## Si(111), with one H on each top Si atom, etch step (*Si)SiF3 → *SiF + SiF2(g) (SiF2 leaving), 1.15 nm² cell
r²SCAN+rVV10 results
ZPVE correction to the reaction barrier: -0.06 eV
ZPE correction to the reaction energy toward the non-interacting products: -0.08 eV

## amorphous Ga-Zn mixed oxide with a molar Ga-to-Zn ratio of 1:1, Ga atom (bonded to 4 O; 2.42 Å from the defect) at interstitial H (charge -1; as a hydroxyl; nearest metals Ga at 2.2 Å, Ga at 2.4 Å, Zn at 2.4 Å, Zn at 2.6 Å and Zn at 2.7 Å)
HSE06 on r²SCAN geometries results
remark: such values missed their lab check; a learned potential made the glass; metals trap two of the electrons, and in HSE06 such forms are almost never as stable as charge +1; includes a lasting rearrangement of the glass
quadrupole interaction constant C_Q of the ⁷¹Ga nucleus: 18.8 MHz

## BaAl2Si2 (Cmcm), r2SCAN structure, axes a < c < b
LAK results
resistivity–mean free path product for transport along a, constant-λ approximation: 53.4 ×10⁻¹⁶ Ω m²
resistivity–mean free path product for transport along b, constant-λ approximation: 62.3 ×10⁻¹⁶ Ω m²
product of bulk resistivity and electron mean free path for current along c, with constant mean free path: 115 ×10⁻¹⁶ Ω m²
ρλ product (constant mean free path, from the direction-averaged conductivity): 69.0 ×10⁻¹⁶ Ω m²

## gaseous TaCl3⁻, quartet, anion of: tantalum trichloride
ωB97X-D3(BJ) results
remark: a ground state's spin is unsure
ZPE: 0.072 eV

## copper–rubidium neutral-atom pair in isolation, lowest-lying state found, central collision (b = 0), energy in the centre-of-mass frame
scalar-relativistic PBE0 results
remark: not checked against measurements
minimum interatomic separation R_min in a collision at 1 eV: 1.975 angstrom
minimum interatomic separation R_min in a collision at 3 eV: 1.796 angstrom
minimum interatomic separation R_min in a collision at 10 eV: 1.541 angstrom
minimum interatomic separation R_min in a collision at 30 eV: 1.294 angstrom
minimum interatomic separation R_min in a collision at 100 eV: 1.024 angstrom
minimum interatomic separation R_min in a collision at 300 eV: 0.805 angstrom

## gaseous SeEtCl, name: chloro(ethyl)selenium
CCSD(T)//ωB97X-D3(BJ) results
remark: not checked against measurements
IP_vert: 8.78 eV
ionization energy (adiabatic): 8.70 eV
vertical EA: 0.04 eV
adiabatic EA: 1.42 eV

## Si-terminated MnP-type RhSi(011) with one Si atom replaced by Sb at a depth of 1.4 Å, axis convention b < a < c, Sb relaxes away from the substitutional site
BEEF-vdW on rescaled rev-vdW-DF2 geometries results
remark: the same calculation in rev-vdW-DF2 missed its lab check on pure metals
substitution energy of Sb for Si (Sb referenced to gas-phase SbH3 minus 3/2 H2, Si to solid Si): -0.56 eV
seg. energy (ref. like site at depth 4.2 Å, negative favors this site): -0.62 eV

## Fe(100) substrate with a pseudomorphic Ag coating
rev-vdW-DF2 results
remark: the same calculation in r2SCAN+rVV10 missed its lab check on wetting
energy cost per film atom of growing monolayer 1 from strain-free bulk metal (negative when wetting is favoured): -0.35 eV
differential formation energy per atom of monolayer 2 (reference: unstrained bulk metal): -0.01 eV
differential formation energy per atom of monolayer 3 (reference: unstrained bulk metal): 0.02 eV
Δγ for the first monolayer, bulk-metal reference: -0.70 J m-2
energy released per atom on forming the first monolayer from free gas-phase atoms (positive if exothermic): 3.11 eV
energy cost per atom of placing the first monolayer in the second layer, with the substrate's top layer above it: 1.37 eV

## m-Hf0.5Zr0.5O2 (-111) slab in vacuum (P21/c, 5 cation layers), Hf and Zr ordered on alternate planes, 1 peroxide-forming O added to each side of the 44 Å² slab cell
r²SCAN+rVV10 results
remark: not checked against measurements
mean cation Bader charge Q_B in cation layer 1 from the higher-vacuum-level side: 2.63 e
mean cation Bader charge Q_B in cation layer 2 from the higher-vacuum-level side: 2.67 e
mean cation Bader charge Q_B in cation layer 3 from the higher-vacuum-level side: 2.66 e
mean cation Bader charge Q_B in cation layer 4 from the higher-vacuum-level side: 2.67 e
mean cation Bader charge Q_B in cation layer 5 from the higher-vacuum-level side: 2.63 e

## 180° wall between polar domains on the (31-40) plane of wurtzite InN, IDB* model, kink interval 3½ cells, step mechanism: kink motion, biaxial strain (in the plane perpendicular to the polarization axis): -2%
r²SCAN+rVV10 results
remark: not checked against measurements; one structure has almost no gap; small changes of the gap are unreliable
calculated E_gap (of a single domain, on the supercell's k-mesh): 0.02 eV
calculated E_gap (with the walls, on the supercell's k-mesh): 0.06 eV
valence-band edge shift with respect to the single domain: 0.01 eV
conduction band edge relative to a single domain's: 0.05 eV

## slab model of the tetragonal ZrO2 (112) surface (P42/nmc, free-standing, 8 cation layers), hkl in the 3.6 × 3.6 × 5.2 Å cell setting, 1 NH3/37 Å² adsorbed on each face
PBEsol on r²SCAN+rVV10 geometries results
remark: not checked against measurements
bulk energy of the parent phase with respect to monoclinic P21/c bulk: 78.7 meV per cation

## amorphous Ga2O3, O atom (bonded to 4 Ga; 2.97 Å from the defect) at an O vacancy (charge +2; the missing O was bonded to 3 Ga; nearest metals Ga at 2.3 Å, Ga at 2.4 Å, Ga at 2.7 Å, Ga at 3.0 Å and Ga at 3.3 Å)
DFT (r2SCAN) results
remark: such values missed their lab check; a learned potential made the glass; the sign means little, as η is near 1
C_Q(¹⁷O): 3.80 MHz
EFG asymmetry parameter η: 0.90

## O-loss channel forming CFCFO⁻ in DEA to gaseous (COF)2, parent molecule: oxalyl fluoride
B2GP-PLYP-D3(BJ)//ωB97X-D3(BJ) results
remark: not checked against measurements
E_th (thermochemical, 0 K): 5.36 eV

## adsorbate-free Cu(111), Mo atom (in Cl3MoO; bonded to O and 3 Cl, and to 2 Cu of the surface) of the adsorbed product of the step MoOCl4 → MoOCl3* + Cl*, adsorption density 1.14 nm⁻²
PBEsol ΔSCF on r²SCAN+rVV10 geometries results
remark: its lab check passed, but had no case like this; may be in another magnetic state; its calibration, in a metal, may not carry over; the product may have lower forms; less sure for a transition metal in a compound
Mo 3d5/2 binding energy (referenced to the Fermi level, calibrated to one measured line): 228.71 eV

## gaseous CI, name: iodomethylidyne radical
ωB97M-V//ωB97X-D3(BJ) results
remark: not checked against measurements
IP_vert: 8.71 eV
vertical EA: 1.49 eV
adiabatic EA: 1.76 eV
vertical detachment energy of the anion: 2.03 eV

## gas-phase dissociation SiMe3(O2CH) → SiMe2(O2CH) + CH3
r²SCAN-D4//ωB97X-D3(BJ) results
remark: not checked against measurements
dissociation energy at 0 K: 3.64 eV

## 3C-silicon carbide (No. 216), W replacing Si, N_defect = 1e20 cm^-3, charge state +2, free-carrier scattering omitted
r²SCAN + T-matrix and Boltzmann transport results
remark: this method missed its lab check on dopants that give free carriers; the defect's scattering is probably a little low
lattice contribution to thermal conductivity at room temperature including boundary scattering with L_b = 20 nm: 28.5 W/(m·K)
lattice contribution to thermal conductivity at room temperature including boundary scattering with L_b = 100 nm: 57.6 W/(m·K)
lattice contribution to thermal conductivity at room temperature including boundary scattering with L_b = 1000 nm: 83.8 W/(m·K)

## a free-standing (112) film of 3 cation layers cut from tetragonal (P42/nmc) HfO2, indexed on a 3.6 × 3.6 × 5.2 Å cell, bare, held to its symmetry
r²SCAN+rVV10 results
remark: not checked against measurements; keeps its phase only while its symmetry is held
γ_surf (mean of both faces): 2.23 J m-2
energy with respect to the bulk monoclinic (P21/c) phase: 1814.1 meV per cation
relative energy (vs. this slab's lowest-energy structure found): 282 meV per cation
absolute vacuum-level difference between the two surfaces: 0.00 eV

## the gas-phase dissociative ionization e⁻ + ZrCl4(PH3) → ZrCl4 + PH3⁺ + 2 e⁻
ωB97M-V//ωB97X-D3(BJ) results
remark: not checked against measurements
E_th (thermochemical, 0 K): 10.22 eV

## gaseous BMe2(NSi2H6), name: (disilylamino)dimethylborane
r²SCAN-D4//ωB97X-D3(BJ) results
remark: not checked against measurements; the ion is at best metastable
adiabatic EA: -0.48 eV
vertical detachment energy of the anion: 0.97 eV

## bond scission in CHCHCH* yielding CHCCH* + H* on hexagonal MoSi2(10-11) terminated by Si atoms
harmonic transition-state theory on rev-vdW-DF2 results
remark: this method missed its lab check on barriers
lg(k_fwd/s⁻¹) at 200 °C: 1.7
lg(k_fwd/s⁻¹) at 300 °C: 3.8
lg(k_fwd/s⁻¹) at 400 °C: 5.2
log10 of the backward rate constant in site⁻¹ s⁻¹ at 300 °C and unit coverages: 4.5

## CH3CH(ads) → CH3C(ads) + H(ads) on Al-terminated Al3Ti(110)
harmonic transition-state theory on r²SCAN+rVV10//rev-vdW-DF2 results
remark: the same calculation in rev-vdW-DF2 missed its lab check on barriers
lg(k_fwd/s⁻¹) at 200 °C: 8.7
lg(k_fwd/s⁻¹) at 300 °C: 9.5
lg(k_fwd/s⁻¹) at 400 °C: 10.1
log10 of the backward rate constant in site⁻¹ s⁻¹ at 300 °C and unit coverages: 10.8

## SiH3SiH2 adsorbate on Rh(211)
rev-vdW-DF2 results
remark: some starts fell apart, so it may be short-lived
shortest Si-Rh distance (adsorbate Si, surface Rh): 2.31 angstrom
shortest H-Rh distance (adsorbate H, surface Rh): 1.65 angstrom
longest silicon-hydrogen bond length in the adsorbate: 1.89 angstrom
adsorbate Si–Si bond length: 2.34 angstrom

## Ta-terminated rock-salt TaN(111) barrier layer of 3 atomic planes between fcc Cu(111) leads, bottom-up layer order, 13:9:13 surface meshes in the common cell, largest strain 1.5%, in-plane misorientation of close-packed rows 14° between layers 1 and 2 and 14° between layers 2 and 3, twinned electrodes
PBEsol + Landauer transport results
remark: the same calculation in r2SCAN missed its lab check on sharp joins of pure metals; an idealized interface
area-normalized resistance: 1.00 fΩ m²
R̄: 52.7 %
area-normalized Landauer conductance: 0.5259 ×10¹⁵ S/m²

## 2H-tungsten diselenide, P replacing W
r²SCAN+rVV10 results
net atomic charge of P from Bader analysis, defect charge state 0: 0.18 e
net atomic charge of P from Bader analysis, defect charge state -1: 0.17 e

## fragmentation of gas-phase HfF(OH)2⁺ to OH⁺ and neutral HfF(OH)
ωB97M-V//ωB97X-D3(BJ) results
remark: not checked against measurements
0 K dissociation energy: 11.47 eV

## gas-phase dissociative electron attachment e⁻ + InMe2(OiPr) → InMe(OiPr)⁻ + CH3
B2GP-PLYP-D3(BJ)//ωB97X-D3(BJ) results
remark: not checked against measurements
E_th (thermochemical, 0 K): 0.80 eV

## gas-phase dissociative ionization e⁻ + PMe2(OtBu) → PMe2⁺ + OtBu + 2 e⁻
ωB97M-V//ωB97X-D3(BJ) results
remark: not checked against measurements
E_th (thermochemical, 0 K): 11.47 eV

## single platinum adatom on suspended monolayer TiS2 (1T polytype) without defects
r²SCAN+rVV10 results
remark: this method missed its lab check
E_ads at the most favorable site, referenced to the isolated atom, positive for binding: 4.69 eV
transition-state energy relative to the isolated atom, for passage through the sheet: -2.76 eV
formation energy at the most stable site, referenced to bulk Pt: 1.42 eV
E_f of the penetration transition state (μ_Pt = bulk Pt): 3.35 eV

## Si-substituted GaAs (F-43m, 3.12% Si occupancy on the As site, 6.9×10²⁰ cm⁻³), periodic dopants in the neutral charge state, lattice vectors of the r2SCAN-relaxed undoped host, spin-orbit effects omitted
HSE06 on r²SCAN geometries results
remark: not checked against measurements
doped-to-undoped band velocity ratio at the Fermi surface, corrected for supercell band folding: 1.01
unfolded spectral weight at the Fermi level: 93 %
silicon admixture in the band at the Fermi energy: 4.3 %
pre-doping band weight on the replaced atom at E_F: 2.3 %

## rutile germania, vacant O site complexed with a vacant O site, charge 0, atom: Ge with 4 O at 1.86 to 1.98 Å, 1.7 Å from the defect
r²SCAN ΔSCF results
remark: such values missed their lab check
ΔE_B(Ge 2p) relative to the perfect crystal: -1.17 eV
initial-state contribution to the Ge 2p core-level shift relative to the perfect crystal: -0.54 eV
final-state contribution to the Ge 2p core-level shift relative to the perfect crystal: -0.63 eV

## Al on the Hf sublattice paired with a missing O atom at the 180° ferroelectric domain wall on (100) in polar orthorhombic (Pca2₁) Hf0.5Zr0.5O2, tetragonal pattern flipped across the wall, polar layers lined up, alternating cation planes stacked along c, complex in the +1 charge state occupying (0, 0, 0) and (0.25, -0.25, 0.25) of the nonpolar parent structure, 3-coordinated oxygen site, one complex every 51 Å² of wall
LDA on r²SCAN+rVV10 geometries results
remark: not checked against measurements; the defect changes its form as the wall passes; uncorrected for its images' field, which can attract the wall
absolute energy difference between the two domains: 0.013 eV